Simulation summary

| crystal | space group | case | theory | remark | distance between the Ru-Ru neighbours that the load stretches most (at 24% tensile strain) [Å] |
|---|---|---|---|---|---|
| ruthenium metal | Fm-3m | under uniaxial strain perpendicular to (111), in-plane lattice parameters fixed | DFT-r2SCAN | run without spin, though a magnetic state lies lower at the highest stress; past the first instability in r2SCAN | 3.119 |